{"formula": "cubic RhFeReGe", "sg": "F-43m, No. 216", "xc": "mBEEF", "net moment [μB per atom]": 0.90}
{"formula": "monoclinic MgGeO3", "sg": "P21/m, No. 11", "case": "uniaxial [010] strain of +1.5%", "xc": "HSE06+D3", "mean electron mass [electron masses]": 0.39}